Computed values

| Formula | Symmetry | Method | Result |
|---|---|---|---|
| MgCdTe2 | Amm2 | HSE06+BSE | median ħω of optical transitions 4.423 eV |
| Zn2AgBa | R-3m, #166 | HISS | lowest optical-branch frequency at the BZ center (negative for an imaginary mode) 47.28 cm^-1 |